Computed values

| crystal | space group | case | method | remark | base-10 logarithm of the solid solubility of argon at 100 °C in atoms per matrix atom | base-10 logarithm of the solid solubility of argon at 400 °C in atoms per matrix atom | base-10 logarithm of the solid solubility of argon at 800 °C in atoms per matrix atom |
|---|---|---|---|---|---|---|---|
| Ru2Al3 | I4/mmm | interstitial Ar, under 1 bar of Ar, if no compound forms | PBEsol on rescaled r2SCAN geometries | not checked against measurements; the small cell strains the interstitial, raising its energy | -149.3 | -86.0 | -56.7 |
| TiAlN2 | No. 141 | Ar interstitial, Ar kicks one N atom off its site and occupies it, Ar pressure of 1 bar, assuming no compound formation | r2SCAN+rVV10 on rescaled r2SCAN geometries | not checked against measurements; the small cell strains the interstitial, raising its energy | -198.6 | -113.3 | -73.7 |
| TaC (tantalum monocarbide) | No. 225 | Ar interstitial, Ar kicks one C atom off its site and occupies it, Ar pressure of 1 bar, assuming no compound formation | r2SCAN+rVV10 on rescaled r2SCAN geometries | not checked against measurements; the small cell strains the interstitial, raising its energy | -197.1 | -111.9 | -72.4 |
| RuO2 (ruthenium oxide) | No. 136 | Ar interstitial, in a 1 bar argon atmosphere, barring compound formation | PBEsol on rescaled r2SCAN geometries | not checked against measurements; run without spin, though r2SCAN would give the crystal moments; the small cell strains the interstitial, raising its energy | -118.0 | -68.5 | -45.5 |